Calculated properties

hcp Ag (space group #194) by PBEsol+D3 -> computed VBM–CBM gap 0.00 eV; vs experimental value: Ag (phase not stated): band gap = 0 eV (a metal, no gap)
TiV5 (space group Cmmm), (100) surface, 4.3 Å film by HSE03 -> computed VBM–CBM gap 0.00 eV
Mg₂Y₃Sc (space group #123), (101) face, 7.0 Å slab by HSE06 hybrid DFT -> computed VBM–CBM gap 0.00 eV
ordered In₀.₅Al₀.₅N (space group #33), (100) face, 8.6 Å slab by optB88-vdW -> computed VBM–CBM gap 1.07 eV; vs experimental value: In0.5Al0.5N (alloy, wurtzite, P63mc): optical gap = 2.56 eV (film, sputtered on sapphire, degenerate n-type 10^20-10^21 cm-3, Burstein-Moss shifted)
InAl3PSb3 (space group Pm) by DFT (PBEsol) (remark: doubtful: the gap is so narrow that the bands may be crossed or inverted) -> computed VBM–CBM gap 0.11 eV
YNi₂CuGa₄ (space group #166), (11-20) face, 6.1 Å slab by HSEsol -> computed VBM–CBM gap 0.00 eV
KCoCl₃, (10-10) thin film, approximately 12 Å thick, indexed in the ordered unit cell, with Na on the outermost K sites by HSE06 hybrid DFT (remark: doubtful) -> computed VBM–CBM gap 3.73 eV
HfTi₂MoN₄ (space group #164), (11-20) face, 4.4 Å slab by HSE06 hybrid DFT -> computed VBM–CBM gap 0.00 eV
GaCl (space group #12), nanosheet, layer count 4 by r2SCAN+D4 -> computed VBM–CBM gap 0.87 eV
CaMg2Cu2 (space group I4/mmm), (100) surface, 4.2 Å film by HSE06 hybrid DFT -> computed VBM–CBM gap 0.00 eV
Sn₂GeS₂Se₄, nanosheet by DFT (PBEsol) -> computed VBM–CBM gap 0.49 eV
ZrSeTe (space group #8), nanosheet, 1 layer thick by HSEsol -> computed VBM–CBM gap 0.25 eV
Rb₂BaSn₂Se₄ (space group #12), (010) face, 8.5 Å slab by HSE06 hybrid DFT -> computed VBM–CBM gap 1.92 eV
Ni₃CdO₇ (space group #148) by HSE06 hybrid DFT -> computed VBM–CBM gap 2.56 eV
Pd₈Cd₃Ga (space group #1) by DFT (PBEsol) -> computed VBM–CBM gap 0.00 eV
K3HSe2O8 (space group C2/m) by HSE06 hybrid DFT -> computed VBM–CBM gap 5.99 eV